Simulation summary

[rev-vdW-DF2] α-cristobalite SiO2(101) with 4.9 single silanols per nm², band of the rock of CH3 bonded to N (mixed with the antisymmetric N-C stretch of CH3 bonded to N; the 4th highest in wavenumber of 4 such; one mode per cell) at the reacting site after the step O-SiMe3* + SiH(NMe2)3 → O-SiH(NMe2)2* + SiMe3(NMe2) (earlier: SiMe3(NMe2) binds at O-H and loses NMe2 as HNMe2), 1.6 nm² cell (remark: such values missed their lab check in r2SCAN+rVV10; the product may have lower forms): ω_harm = 1043 cm^-1